Crystal	Symmetry	Method	Result
Cl3LiMg	#11	HSE06 hybrid DFT	calculated minimum direct band gap 6.93 eV
B6Ba2MgO12	#148	HSE06 hybrid DFT	calculated minimum direct band gap 7.68 eV
CoO3Y	#11	r²SCAN+U	calculated minimum direct band gap 2.65 eV
BiClHgO2	#11	HSE06 hybrid DFT	calculated minimum direct band gap 3.26 eV
GaLiN4Si2	#82	HSE06 hybrid DFT	calculated minimum direct band gap 4.87 eV
F6NiZn	#148	HSE06 hybrid DFT	calculated minimum direct band gap 3.72 eV
AsO5Ta	#85	HSE06 hybrid DFT	calculated minimum direct band gap 5.65 eV
I-Cu2S4W	#121	HSE06+D3	calculated minimum direct band gap 2.66 eV; crystal density 5.17 g/cm^3; decomposition energy (negative if stable) 112 meV/atom
As2MgO6	#162	r2SCAN meta-GGA	calculated minimum direct band gap 4.19 eV
BeMgTe2	#122	HSE06 hybrid DFT	calculated minimum direct band gap 2.87 eV
CdGa2S3Se	#3	HSE06+D3	calculated minimum direct band gap 3.10 eV; crystal density 4.50 g/cm^3
Rb2S	Pnma	HSE06 hybrid DFT	calculated minimum direct band gap 3.12 eV
B6Cs2O12Pb	#148	r²SCAN+rVV10	calculated minimum direct band gap 3.65 eV
Ba2CuN2Ni	#11	r2SCAN meta-GGA	calculated minimum direct band gap 0.28 eV
Ba2AgIO6	Fm-3m	HSE06 hybrid DFT	calculated minimum direct band gap 1.60 eV
O2Pd	#164	HSE06 hybrid DFT	calculated minimum direct band gap 2.83 eV